Calculated properties

Within DFT-r2SCAN, Ag5Ge (R32) is found to have a logarithmic moment ω_log of the Eliashberg spectral function at the r2SCAN level of 9.0 meV, a defect-free London length λ_L with the r2SCAN functional of 41 nm, a clean-limit coherence length (r2SCAN) of 678 nm, a spread of SC gap Δ(k) over the FS, r2SCAN of 44 % and a λ⟨ω²⟩ (r2SCAN) of 65 meV².